Ti₄CuO₂(101̄3) slab in P3̄m1 / DFT-r2SCAN / work function φ: 3.4 eV